According to r2SCAN meta-GGA, Rb₃Li₂RhF₉ (P3̄m1) has a d_NN(Li–F) of 1.83 Å, a d_NN(Rh–F) of 1.92 Å and a d_NN(Rb–F) of 2.89 Å.
According to r2SCAN+rVV10, K5H3Cl2 (C2/m) has a d_NN(K–H) of 2.62 Å and a d_NN(K–Cl) of 3.15 Å.